First-principles data

Q: What does r²SCAN give for tetragonal BaIn2IrPd [P4/nmm, #129]?
A: The energy of formation is -0.5 eV/atom.

Q: What does r2SCAN+U give for triclinic Cl6In2LiTi [P-1, #2]?
A: The energy of formation is -1.6 eV/atom.

Task: estimate the r²SCAN result for monoclinic Rh2Sc3Si4 [C2/m, #12].
Answer: energy of formation -1.0 eV/atom

Q: What does r²SCAN give for LaPbH [Cmcm]?
A: The energy of formation is -0.7 eV/atom.

Task: estimate the r²SCAN result for rhombohedral AuS2Ti [R-3m, #166].
Answer: energy of formation -1.1 eV/atom

Task: estimate the r²SCAN result for BaTl2 [P63/mmc].
Answer: energy of formation -0.5 eV/atom

Task: estimate the r²SCAN result for rhombohedral AuNV2 [R-3m, #166].
Answer: energy of formation -0.7 eV/atom

Q: What does r2SCAN+rVV10 give for cubic La6S8Y [Fm-3m, #225]?
A: The energy of formation is -2.5 eV/atom.